Calculated properties

| compound | space group | case | experiment | functional | remark | result |
|---|---|---|---|---|---|---|
| cadmium(II) telluride | - | Te vacancy (VTe), μ_tot(q = +1) = 1 μB, μ_tot(q = 0) = 0 μB | - | HISS | one charge is never the lowest (negative U); this method missed its lab check | transition level above valence band (+1/0) 0.90 eV; transition level below conduction band (+1/0) 0.94 eV |
| sinoite (disilicon dinitride oxide) | - | Mn at the Si position (MnSi), μ_tot(q = +1) = 2 μB, μ_tot(q = 0) = 3 μB | - | r²SCAN | this method missed its lab check | transition level above valence band (+1/0) 0.89 eV; transition level below conduction band (+1/0) 4.74 eV |
| rhombohedral dibismuth triselenide | - | K interstitial (Kᵢ) | - | HSE06 + a hydrogenic model with r2SCAN's band mass | a lower state may be missing; spin-orbit coupling matters here, and is left out; this method missed its lab check | transition level above valence band (+1/0) 0.84 eV; transition level below conduction band (+1/0) 0.00 eV |
| germanium | - | N–vacancy complex (NGe–VGe), lowest-energy structure taken separately for each charge | - | r²SCAN | the spin is unsure | transition level above valence band (-1/-2) 0.29 eV; pressure coefficient of the transition level's height above the valence band (-1/-2) -2 meV/GPa; pressure coefficient of the transition level's depth below the conduction band (-1/-2) 49 meV/GPa |
| AlIn₃As₄ | P4̄3m, cubic | Pt at the Al position (PtAl), chemically ordered alloy | - | DD-RSH-CAM | spin-orbit coupling matters here, and is left out; less sure for a partly filled d or f shell; a lower state may be missing | transition level above valence band (+1/0) 0.37 eV; transition level below conduction band (+1/0) 0.78 eV; transition level above valence band (0/-1) 0.88 eV; transition level below conduction band (0/-1) 0.28 eV |
| elemental silicon | - | S–S complex (SSi–SSi), lowest-energy structure taken separately for each charge | - | r²SCAN | - | transition level above valence band (+1/0) 0.69 eV; pressure coefficient of the transition level's height above the valence band (+1/0) -11 meV/GPa; pressure coefficient of the transition level's depth below the conduction band (+1/0) -7 meV/GPa |
| indium monophosphide | - | Pt at the In position (PtIn), μ_tot(q = 0) = 3 μB, μ_tot(q = -1) = 2 μB | - | HISS | the spin is unsure; this method missed its lab check | transition level above valence band (0/-1) 0.95 eV; transition level below conduction band (0/-1) 0.78 eV |
| cubic BAs | F-43m | Ir on B's site | - | G₀W₀@r2SCAN + r2SCAN relaxation energies | spin-orbit coupling matters here, and is left out; less sure for a partly filled d or f shell; a charge may not be stable; not converged with the cell's size; not checked against measurements | transition level above valence band (+2/+1) 0.11 eV |
| monoclinic zirconium(IV) oxide | - | Cl–Nb complex (ClO–NbZr), lowest-energy structure taken separately for each charge | - | r²SCAN | not checked against measurements | transition level above valence band (+1/0) 3.22 eV; pressure coefficient of the transition level's height above the valence band (+1/0) 16 meV/GPa; pressure coefficient of the transition level's depth below the conduction band (+1/0) -15 meV/GPa |
| hafnium(IV) silicate | I4₁/amd, tetragonal | Zr at the Si position (ZrSi) | - | G₀W₀@r2SCAN + r2SCAN relaxation energies | less sure for a partly filled d or f shell; an unsure finite-size correction; the carriers may be the host's own; a charge may not be stable; the host's gap may be too narrow; not converged with the cell's size; not checked against measurements | transition level above valence band (-2/-4) 7.61 eV |
| tetragonal PbTiO3 | P4mm | interstitial Pd | - | DD-RSH-CAM | a lower state may be missing; less sure for a partly filled d or f shell; a charge may not be stable; this method missed its lab check | transition level above valence band (+3/+2) 0.25 eV; transition level below conduction band (+3/+2) 3.61 eV |
| baddeleyite-type hafnium(IV) oxide | - | W–vacancy complex (WHf–VHf), total magnetic moment 1 μB for q = +1 and 0 μB for q = 0, metastable configuration at q = 0 | - | HISS | one charge is never the lowest (negative U); this method missed its lab check | transition level above valence band (+1/0) 2.34 eV; transition level below conduction band (+1/0) 4.24 eV |
| rhombohedral LaAlO3 | R-3c | vacancy of Al, net spin 0 μB at charge -1 and 1 μB at charge -2 | - | DD-r2SCAN | one charge is never the lowest (negative U) | transition level above valence band (-1/-2) 1.49 eV; transition level below conduction band (-1/-2) 4.76 eV |
| zinc-blende GaP | F-43m | Ti on Ga's site, net spin 1 μB at charge 0 and 2 μB at charge -1 | GaP (F-43m): defect level below the conduction band = 0.5 eV (for Ti, acceptor, substitutional, DLTS and DLOS), defect level below the conduction band = 0.5 eV (for Ti, acceptor) | HSE06 | - | transition level above valence band (0/-1) 1.54 eV; transition level below conduction band (0/-1) 0.72 eV |
| Mo atom dissolved interstitially in amorphous ZrSiO₄ | - | mean over the most stable site of each cell | - | PBEsol on r2SCAN geometries | not checked against measurements; a learned potential made the glass; this method may prefer other sites | transition level above valence band (+4/+2) 2.05 eV; transition level above valence band (+2/0) 2.74 eV |
| AlGaSb₂ | P4̄m2, tetragonal | Ge at the Sb position (GeSb), chemically ordered alloy | - | HSE06 + a hydrogenic model with r2SCAN's band mass | spin-orbit coupling matters here, and is left out; not checked against measurements | transition level above valence band (0/-1) 0.02 eV; transition level below conduction band (0/-1) 1.07 eV |
| Al₃InP₄ | P4̄3m, cubic | Si interstitial (Siᵢ), chemically ordered alloy | - | G₀W₀@r2SCAN + r2SCAN relaxation energies | a lower state may be missing; the guest may have taken a host atom's site; the host's gap may be too narrow; not converged with the cell's size; not checked against measurements | transition level above valence band (+2/0) 1.32 eV |
| free-standing 2H-MoS₂ monolayer containing Si_Mo beside V_S | - | - | - | rev-vdW-DF2 | such values missed their lab check | transition level above valence band (+1/0) 0.04 eV; transition level below conduction band (+1/0) 1.69 eV; transition level relative to the vacuum level (+1/0) -6.12 eV; transition level above valence band (0/-1) 1.30 eV; transition level below conduction band (0/-1) 0.43 eV; transition level relative to the vacuum level (0/-1) -4.86 eV |
| ZnMgSe₂ | P4̄m2, tetragonal | As at the Se position (AsSe), chemically ordered alloy | - | DD-RSH-CAM | this method missed its lab check | transition level above valence band (+4/+3) 0.48 eV; transition level below conduction band (+4/+3) 3.27 eV; transition level above valence band (+3/+1) 0.64 eV; transition level below conduction band (+3/+1) 3.11 eV; transition level above valence band (+1/0) 0.85 eV; transition level below conduction band (+1/0) 2.90 eV |
| Al₂SbAs | P4̄m2, tetragonal | vanadium at the Al position, chemically ordered alloy | - | HSE06 | spin-orbit coupling matters here, and is left out; less sure for a partly filled d or f shell; this method missed its lab check | transition level above valence band (0/-1) 0.98 eV; transition level below conduction band (0/-1) 0.36 eV |
| wurtzite beryllium monoxide | - | Rh at the Be position (RhBe) | - | HSE06 | less sure for a partly filled d or f shell; a charge may not be stable; the carriers may be the host's own; the host's gap may be too narrow | transition level above valence band (+3/+2) 0.16 eV; transition level below conduction band (+3/+2) 9.41 eV |
| Ir atom dissolved interstitially in amorphous Si₂N₂O | - | mean over the most stable site of each cell | - | r2SCAN+rVV10 on r2SCAN geometries | not checked against measurements; a learned potential made the glass; the guest binds to a flaw of the glass in some cells; inside a band | transition level above valence band (+3/+2) -1.06 eV; transition level above valence band (+2/+1) -0.09 eV |
| Zn₇MgSe₈ | F4̄3m, cubic | Ru at the Zn position (RuZn), chemically ordered alloy, 4b site, 4 Se neighbors, mean bond length 2.47 Å | - | G₀W₀@r2SCAN + r2SCAN relaxation energies | less sure for a partly filled d or f shell; the host's gap may be too narrow; not converged with the cell's size; not checked against measurements | transition level above valence band (+2/+1) 0.83 eV |
| an extra Ti atom in silicon-rich hydrogenated amorphous silicon nitride (SiN:H) with 13% H | - | mean over cells' lowest sites | - | PBEsol on r2SCAN geometries | not checked against measurements; the glass is a bond-switching model; this method may prefer other sites; the guest binds to a flaw of the glass in some cells; inside a band | transition level above valence band (+3/+2) -0.74 eV |